Simulation summary

Compound  Space group  Method  Remark  Highest zone-center phonon frequency [cm-1]
hcp Al  P63/mmc  PBEsol  without LO-TO splitting  322